Computed values

* AsCdHK2 [P2_1/m, monoclinic], Ga substituting for Cd (Ga_Cd), substitution level 1/8: r2SCAN unit-cell edge length a 7.299 Å, cell length b 4.571 Å, lattice constant c 8.028 Å, average nearest-neighbor distance at the doped site 1.741 Å, volume change per atom 0.317 %